diamond-cubic Ge (space group Fd-3m), N on Ge's site next to interstitial O, at the measured lattice, charge -1 by DFT (r2SCAN) (remark: such values missed their lab check; one k-point can split like atoms by about 0.3 eV) → ΔE_B(Ge 2p) w.r.t. perfect bulk (initial-state approx., 1 atom, 3.4 Å from defect center) -0.02 eV, ΔE_B(Ge 2p) w.r.t. perfect bulk (initial-state approx., 1 atom, 3.5 Å from defect center) -0.07 eV, ΔE_B(Ge 2p) w.r.t. perfect bulk (initial-state approx., 1 atom, 3.7 Å from defect center) -0.27 eV, ΔE_B(Ge 2p) w.r.t. perfect bulk (initial-state approx., 1 atom, 3.9 Å from defect center) -0.36 eV, ΔE_B(Ge 2p) w.r.t. perfect bulk (initial-state approx., 1 atom, 4.1 Å from defect center) -0.46 eV, ΔE_B(Ge 2p) w.r.t. perfect bulk (initial-state approx., 1 atom, 4.3 Å from defect center) -0.36 eV
zinc-blende Si0.5Ge0.5, B_{Ge}-H_{i} associate, chemically ordered alloy, defect charge 0 by DFT (r2SCAN) (remark: such values missed their lab check; one k-point can split like atoms by about 0.3 eV) → initial-state chemical shift of the Ge 2p binding energy with respect to the defect-free host, averaged over 3 atoms located 3.7 Å from the center of the defect 0.11 eV, initial-state chemical shift of the Ge 2p binding energy with respect to the defect-free host, averaged over 4 atoms located 3.8 Å from the center of the defect 0.01 eV, initial-state chemical shift of the Ge 2p binding energy with respect to the defect-free host, averaged over 3 atoms located 4.2 Å from the center of the defect -0.06 eV